First-principles data

When a Ni interstitial defect (Niᵢ) in tetragonal BTO (No. 99) is calculated with r2SCAN with HSE06 band edges (remark: the perfect host is probably unstable at 0 K; a lower state may be missing; such peaks were too low in GaN), the photoluminescence peak energy for radiative recombination of a conduction-band electron with the defect in charge state +3 is 1.63 eV.
We ran r2SCAN with HSE06 band edges + a polaron self-interaction correction on interstitial Mg in HfO2 (Pca21) (remark: the carriers may be the host's own; a lower state may be missing; a charge may not be stable; such peaks were too low in GaN) and found that its peak emission energy Eem for hole capture at charge +1 (if radiative) is 3.57 eV.
When Ru substituting for Si (RuSi) in 3C-silicon carbide (No. 216) is calculated with r2SCAN with HSE06 band edges (remark: such peaks were too low in GaN), the photoluminescence peak energy for radiative recombination of a conduction-band electron with the defect in charge state +1 is 0.96 eV.
We ran r2SCAN+rVV10 with HSE06 band edges on Ce substituting for Mo (CeMo) in 2H-molybdenum disulphide (remark: such peaks were too low in GaN; not checked against measurements) and found that its peak emission energy Eem for hole capture at charge -2 (if radiative) is 0.78 eV.